Q: What does ωB97M-V//ωB97X-D3(BJ) give for gaseous P(NEt2)(OH) (name: (diethylamido)(hydroxo)phosphorus) (remark: not checked against measurements)?
A: The EA (adiabatic) is 0.57 eV.

Q: What does B2GP-PLYP-D3(BJ)//ωB97X-D3(BJ) give for gaseous TiCl4(NCMe) (name: (acetonitrile)tetrachlorotitanium) (remark: not checked against measurements; the ion may have a lower form)?
A: The adiabatic electron affinity (anion is a weakly bound complex of fragments) is 2.67 eV.

Task: estimate the B2GP-PLYP-D3(BJ)//ωB97X-D3(BJ) result for gaseous CoF(iPr-amd) (name: (N,N'-diisopropylacetamidinato)fluorocobalt) (remark: not checked against measurements; spin-contaminated).
Answer: EA (adiabatic) 0.51 eV

Task: estimate the ωB97M-V//ωB97X-D3(BJ) result for gaseous FeO (name: iron monoxide) (remark: spin-contaminated).
Answer: EA (adiabatic) 1.58 eV

Task: estimate the ωB97M-V//ωB97X-D3(BJ) result for gaseous Sc(NEtMe)2 (name: bis(ethylmethylamido)scandium) (remark: not checked against measurements).
Answer: EA (adiabatic) 0.60 eV

Q: What does r2SCAN-D4//ωB97X-D3(BJ) give for gaseous MgCp(NHtBu) (name: (tert-butylamido)(cyclopentadienyl)magnesium) (remark: not checked against measurements; the ion is at best metastable)?
A: The EA (adiabatic) is 0.07 eV and the vertical detachment energy of the anion is 0.67 eV.

Q: What does r2SCAN-D4//ωB97X-D3(BJ) give for gaseous Al(OH2) (name: aquaaluminium) (remark: not checked against measurements; a structure keeps a stray imaginary mode; the neutral has a lower form; this method's vertical and adiabatic electronic energies are in an impossible order, so at least one is poor)?
A: The AEA (anion rearranges) is 2.84 eV.

Task: estimate the ωB97M-V//ωB97X-D3(BJ) result for gaseous Mo(NH3) (name: amminemolybdenum) (remark: not checked against measurements; a ground state's spin is unsure).
Answer: adiabatic electron affinity (anion is a weakly bound complex of fragments) 0.61 eV

Q: What does ωB97M-V//ωB97X-D3(BJ) give for gaseous As(OiPr)2 (name: diisopropoxoarsenic) (remark: not checked against measurements)?
A: The EA (adiabatic) is 1.03 eV.

Task: estimate the r2SCAN-D4//ωB97X-D3(BJ) result for gaseous FeH (name: iron monohydride).
Answer: EA (adiabatic) 0.92 eV

Q: What does ωB97M-V//ωB97X-D3(BJ) give for gaseous VCl2(OSiMe3) (name: dichloro(trimethylsiloxo)vanadium) (remark: not checked against measurements)?
A: The EA (adiabatic) is 2.31 eV.

Task: estimate the r2SCAN-D4//ωB97X-D3(BJ) result for gaseous Mo(O)EtCl (name: chloro(ethyl)oxomolybdenum) (remark: not checked against measurements; a ground state's spin is unsure; this method's vertical and adiabatic electronic energies are in an impossible order, so at least one is poor).
Answer: AEA (anion rearranges) 2.52 eV

Task: estimate the PBE0-D3(BJ)//ωB97X-D3(BJ) result for gaseous MoCl(NCMe) (name: (acetonitrile)chloromolybdenum) (remark: not checked against measurements; a ground state's spin is unsure; the ion may have a lower form).
Answer: AEA (anion rearranges) 1.52 eV

Q: What does PBE0-D3(BJ)//ωB97X-D3(BJ) give for gaseous Zr(tBu)(OMe)3 (name: (tert-butyl)trimethoxozirconium) (remark: not checked against measurements; the ion is at best metastable)?
A: The EA (adiabatic) is -0.32 eV and the vertical detachment energy of the anion is 0.67 eV.

Q: What does CCSD(T)//ωB97X-D3(BJ) give for gaseous AlMe2(CH2SiMe3) (name: dimethyl(trimethylsilylmethyl)aluminium) (remark: not checked against measurements; the ion is at best metastable)?
A: The EA (adiabatic) is 0.13 eV and the vertical detachment energy of the anion is 0.80 eV.

Q: What does B2GP-PLYP-D3(BJ)//ωB97X-D3(BJ) give for gaseous BMe2(CH2Ph) (name: (benzyl)dimethylborane) (remark: not checked against measurements; the ion is at best metastable)?
A: The AEA (anion rearranges) is -0.57 eV and the vertical detachment energy of the rearranged anion is 0.39 eV.

Q: What does r2SCAN-D4//ωB97X-D3(BJ) give for gaseous MoCl3(NCMe) (name: (acetonitrile)trichloromolybdenum) (remark: not checked against measurements; the ion may have a lower form)?
A: The AEA (anion rearranges) is 2.57 eV.

Task: estimate the PBE0-D3(BJ)//ωB97X-D3(BJ) result for gaseous BH2(AsH3) (name: (arsine)dihydridoboron) (remark: not checked against measurements; the neutral has a lower form; this method's vertical and adiabatic electronic energies are in an impossible order, so at least one is poor).
Answer: AEA (anion rearranges) 3.35 eV

Q: What does CCSD(T)//ωB97X-D3(BJ) give for gaseous CrCp (name: (cyclopentadienyl)chromium)?
A: The EA (adiabatic) is 0.97 eV.

Q: What does PBE0-D3(BJ)//ωB97X-D3(BJ) give for gaseous InMe2(iPr-amd) (name: (N,N'-diisopropylacetamidinato)dimethylindium) (remark: not checked against measurements; the ion is at best metastable)?
A: The AEA (anion rearranges) is -0.15 eV and the vertical detachment energy of the rearranged anion is 1.73 eV.

Q: What does PBE0-D3(BJ)//ωB97X-D3(BJ) give for gaseous Sc(NHMe)3 (name: tris(methylamido)scandium) (remark: not checked against measurements; the ion is at best metastable)?
A: The EA (adiabatic) is 0.14 eV and the vertical detachment energy of the anion is 0.49 eV.

Q: What does r2SCAN-D4//ωB97X-D3(BJ) give for gaseous IrClBr3 (name: tribromochloroiridium) (remark: not checked against measurements; a ground state's spin is unsure; this method's vertical and adiabatic electronic energies are in an impossible order, so at least one is poor)?
A: The EA (adiabatic) is 4.21 eV.

Q: What does CCSD(T)//ωB97X-D3(BJ) give for gaseous Co(allyl)(CO)2 (name: (allyl)dicarbonylcobalt) (remark: not checked against measurements; spin-contaminated)?
A: The EA (adiabatic) is 0.70 eV and the vertical detachment energy of the anion is 2.16 eV.